Crystal & Symmetry & Case & Method & Remark & Activation energy for Sc-vacancy-mediated diffusion at equilibrium under Sc-rich conditions, referenced to the most stable site [eV] & Equilibrium activation energy Q for diffusion via Sc vacancies in the Al-rich limit, measured from its lowest-energy site [eV] \\
\hline
ScAl & Pm-3m & Pt impurity, rich limits set by the pure elements or spontaneous vacancies, ignoring other compounds & PBEsol on r2SCAN geometries & the same calculation in r2SCAN missed its lab check; may not be converged with the cell's size; this route is in doubt & 3.79 & 1.35 \\